crystal  space group  system  functional  remark  result
wurtzite gallium nitride  P6₃mc  manganese dopant on a gallium site paired with a sulfur dopant on a nitrogen site (Mn_Ga–S_N), global-minimum configuration found for each charge state  DFT-r2SCAN  the pair may not be bound; not checked against measurements  P_min (q = +2, EF at VBM), lowest principal value of the elastic dipole tensor Pij (P > 0 for expansion) 7.6 eV; intermediate principal component of the defect elastic dipole in charge state +2, Fermi energy at the valence-band maximum, positive for a defect that expands the host 15.9 eV; elastic dipole tensor, max. principal value (q = +2, EF at VBM, > 0 for expansion) 22.4 eV
diamond cubic silicon  Fd3̄m  substitutional gallium impurity paired with a silicon vacancy (Ga_Si–V_Si), global-minimum configuration found for each charge state  DFT-r2SCAN  the spin is unsure  P_min (q = -1, EF at VBM), lowest principal value of the elastic dipole tensor Pij (P > 0 for expansion) -8.8 eV; intermediate principal component of the defect elastic dipole in charge state -1, Fermi energy at the valence-band maximum, positive for a defect that expands the host -2.8 eV; elastic dipole tensor, max. principal value (q = -1, EF at VBM, > 0 for expansion) -2.8 eV
monoclinic zirconium dioxide  P2₁/c  niobium dopant on a zirconium site paired with the oxygen vacancy (Nb_Zr–V_O), global-minimum configuration found for each charge state  DD-r²SCAN  the supercell may bias an open shell's anisotropy; not checked against measurements  lowest principal value of the force dipole tensor at defect charge q = 0 (positive when it dilates the crystal) -5.9 eV; second-largest principal component of the elastic dipole tensor for charge state 0 (positive if the defect expands the lattice) -3.6 eV; largest eigenvalue of the defect force-dipole tensor at charge 0 (positive when the defect expands the lattice) -2.6 eV
wurtzite zinc oxide  -  silver dopant on a zinc site paired with hydrogen at an interstitial site (Ag_Zn–Hᵢ), global-minimum configuration found for each charge state  DFT-r2SCAN  not checked against measurements  lowest principal value of the force dipole tensor at defect charge q = 0 (positive when it dilates the crystal) 11.3 eV; second-largest principal component of the elastic dipole tensor for charge state 0 (positive if the defect expands the lattice) 11.4 eV; largest eigenvalue of the defect force-dipole tensor at charge 0 (positive when the defect expands the lattice) 11.8 eV
sinoite (disilicon dinitride oxide)  -  platinum at an interstitial site (Ptᵢ), in the lowest-energy configuration along its migration path  DFT-HSE06  a rival form or path lies close; not checked against measurements  lowest principal value of the force dipole tensor at defect charge q = 0 (positive when it dilates the crystal) 3.1 eV; second-largest principal component of the elastic dipole tensor for charge state 0 (positive if the defect expands the lattice) 4.6 eV; largest eigenvalue of the defect force-dipole tensor at charge 0 (positive when the defect expands the lattice) 6.3 eV
4H-silicon carbide  -  gallium dopant on a silicon site paired with a gallium dopant on a silicon site (Ga_Si–Ga_Si), global-minimum configuration found for each charge state  DFT-HSE06  the spin is unsure; not checked against measurements  lowest principal value of the force dipole tensor at defect charge q = 0 (positive when it dilates the crystal) -0.8 eV; second-largest principal component of the elastic dipole tensor for charge state 0 (positive if the defect expands the lattice) 18.7 eV; largest eigenvalue of the defect force-dipole tensor at charge 0 (positive when the defect expands the lattice) 18.9 eV
zircon-type ZrSiO₄  -  gold at an interstitial site (Auᵢ), in the lowest-energy configuration along its migration path  DFT-HSE06  not checked against measurements  P_min (q = +1, EF at VBM), lowest principal value of the elastic dipole tensor Pij (P > 0 for expansion) 12.6 eV; intermediate principal component of the defect elastic dipole in charge state +1, Fermi energy at the valence-band maximum, positive for a defect that expands the host 20.5 eV; elastic dipole tensor, max. principal value (q = +1, EF at VBM, > 0 for expansion) 24.6 eV
alpha-quartz silica  P3₂21  carbon dopant on an oxygen site paired with a phosphorus dopant on a silicon site (C_O–P_Si), global-minimum configuration found for each charge state  DFT-r2SCAN  the supercell may bias an open shell's anisotropy; not checked against measurements  P_min (q = +1, EF at VBM), lowest principal value of the elastic dipole tensor Pij (P > 0 for expansion) -2.3 eV; intermediate principal component of the defect elastic dipole in charge state +1, Fermi energy at the valence-band maximum, positive for a defect that expands the host -1.3 eV; elastic dipole tensor, max. principal value (q = +1, EF at VBM, > 0 for expansion) 3.7 eV